Q: What does GFN1-xTB (tight binding) give for Si2CGe (Pmm2, no. 25) (-1.5% strain applied along the [010] axis)?
A: The cell volume per atom is 16.8 Å3/atom.